Simulation summary

Q: What does DFT (PBEsol) give for a neutral Au vacancy in Sr2AuBiO6 (space group C2/m) (50-atom cell)?
A: The total magnetization of the cell is 2.991 μ_B and the highest spin moment of any atom is 0.478 μ_B.